Sr2ScNbO6 in C2/m | r2SCAN+D3(BJ) | calculated maximum gap around the Fermi energy 3.500 eV | calculated ε(lowest unoccupied) − ε(highest occupied) 3.500 eV
wurtzite silicon carbide, Au on the Si site (AuSi), 6.25% Au | DD-PBE0 | calculated maximum gap around the Fermi energy 1.540 eV | net spin magnetisation per cell 2.999 μ_B | maximum local spin moment 0.592 μ_B; vs experimental value: undoped SiC (2H, P63mc): band gap 3.3 eV
Pb2CdS3 in Immm, neutral vacancy on the S sublattice (VS) (site 2 of 2), 30-atom cell | HSE06 | calculated maximum gap around the Fermi energy 0.419 eV | calculated ε(lowest unoccupied) − ε(highest occupied) 0.419 eV
TaIrSi in F-43m | mTASK | calculated maximum gap around the Fermi energy 1.245 eV | calculated ε(lowest unoccupied) − ε(highest occupied) 1.245 eV